Q: What does PBE give for ScBiFe₂O₆ in R3, no. 146?
A: The volume per atom is 11.9 Å^3/atom.

Q: What does PBE give for LuSc₂N₃ in Immm, no. 71 (uniaxial [001] strain of +0.8%)?
A: The volume per atom is 12.3 Å^3/atom.